{"formula": "Mn2 Sb2 Te5", "sg": "P3̄m1", "case": "uniaxially strained by +1.5% along [112̄0]", "xc": "PBE+D3(BJ)", "mean transverse strain [%]": -0.445}
{"formula": "Li2MnTa3O8", "sg": "R3m", "case": "+3% uniaxial strain along [0001]", "xc": "PBEsol", "mean transverse strain [%]": -0.685}
{"formula": "In2 P2 Sr1", "sg": "P6₃/mmc", "case": "uniaxially strained by +3% along [0001]", "xc": "PBEsol", "mean transverse strain [%]": -0.616}
{"formula": "IGZO (InGaZnO₄)", "sg": "R3m", "case": "uniaxially strained by +2% along [112̄0]", "xc": "PBEsol", "mean transverse strain [%]": -0.707}
{"formula": "hexagonal barium chloride", "case": "uniaxially strained by -1% along [112̄0]", "xc": "PBEsol", "mean transverse strain [%]": 0.354}
{"formula": "trigonal LN", "case": "uniaxially strained by -3% along [11̄00]", "xc": "r2SCAN", "mean transverse strain [%]": 0.717}
{"formula": "Pd4 Pt1", "sg": "R3̄m", "case": "uniaxially strained by +2% along [0001]", "xc": "PBEsol", "mean transverse strain [%]": -0.617}
{"formula": "N4 Ta3 W3", "sg": "P4mm", "case": "uniaxially strained by +1% along [110]", "xc": "r2SCAN", "mean transverse strain [%]": -0.237}
{"formula": "wurtzite magnesium telluride", "case": "uniaxially strained by +3% along [11̄00]", "xc": "PBEsol", "mean transverse strain [%]": -1.064}
{"formula": "CuO", "sg": "P42/mmc", "case": "-1.2% uniaxial strain along [001]", "xc": "PBE", "mean transverse strain [%]": 0.536}
{"formula": "yttrium nickel borocarbide (YNi₂B₂C)", "sg": "I4/mmm", "case": "uniaxially strained by -2% along [001]", "xc": "PBE", "mean transverse strain [%]": 0.697}
{"formula": "Co3 Cu1 Ni1", "sg": "R3m", "case": "uniaxially strained by +0.8% along [0001]", "xc": "PBEsol", "remark": "doubtful", "mean transverse strain [%]": -0.175}
{"formula": "Ni1 Pt2 Ru1", "sg": "P4/mmm", "case": "uniaxially strained by -2.4% along [110]", "xc": "PBEsol", "mean transverse strain [%]": 0.670}
{"formula": "hexagonal boron nitride", "case": "uniaxially strained by -2.4% along [11̄00]", "xc": "rVV10", "mean transverse strain [%]": 0.200}
{"formula": "F1 Na2 P1", "sg": "P3", "case": "uniaxially strained by +1.5% along [0001]", "xc": "PBEsol", "mean transverse strain [%]": -0.617}
{"formula": "Sc2Ni2Sn", "sg": "P4/mbm", "case": "+0.75% uniaxial strain along [001]", "xc": "PBE", "mean transverse strain [%]": -0.253}
{"formula": "Al1 B1 Sb2", "sg": "P4̄m2", "case": "uniaxially strained by +2.4% along [110]", "xc": "PBE", "mean transverse strain [%]": -0.676}
{"formula": "hexagonal gadolinium(III) oxide", "sg": "P3̄m1", "case": "uniaxially strained by -1.5% along [11̄00]", "xc": "PBEsol", "mean transverse strain [%]": 0.684}
{"formula": "TiHfCN", "sg": "R-3m", "case": "+1% uniaxial strain along [11-20]", "xc": "PBEsol", "mean transverse strain [%]": -0.215}
{"formula": "N6 W5 Zr1", "sg": "P3̄1m", "case": "uniaxially strained by +1% along [11̄00]", "xc": "PBE", "mean transverse strain [%]": -0.287}
{"formula": "barium disilicide (BaSi₂)", "sg": "P6/mmm", "case": "uniaxially strained by +1% along [11̄00]", "xc": "PBEsol", "mean transverse strain [%]": -0.382}
{"formula": "Co1 N1 O2 Sr1", "sg": "P4/mmm", "case": "uniaxially strained by +1.6% along [110]", "xc": "PBEsol", "mean transverse strain [%]": -0.303}
{"formula": "TaWMoP3", "sg": "P3m1", "case": "+3% uniaxial strain along [0001]", "xc": "LDA", "mean transverse strain [%]": -1.062}
{"formula": "Ga2 K1 Na1 Te4", "sg": "I422", "case": "uniaxially strained by +1% along [110]", "xc": "PBEsol", "mean transverse strain [%]": -0.186}